formula; method; remark; result
a-Te38Ge31Sb23As8; r²SCAN+rVV10; a learned potential made the glass; "harmonic heat capacity at 500 K 0.235 J/g·K; harmonic heat capacity at 600 K 0.235 J/g·K"
a-Ge50Se31Te19; r²SCAN+rVV10; a learned potential made the glass; "density (d) 5.091 g/cm^3; Young's modulus (Y) 30.929 GPa; ⟨CN⟩ 3.007; avg. bond length 2.585 Å; formation energy -0.046 eV atom⁻¹"
Fe69P24Mo7 metallic glass; r2SCAN meta-GGA; a learned potential made the glass; mass per unit volume 7.24 g/cm^3
a-In2O3–SiO2 (55 mol% In2O3, 45 mol% SiO2); r²SCAN+rVV10; "a learned potential made the glass; this method failed its lab check; its conductivities tend to be low"; "κ at 300 K in the Allen-Feldman model 0.649 W/mK; thermal diffusivity κ/(ρc) at 300 K 0.285 mm²/s"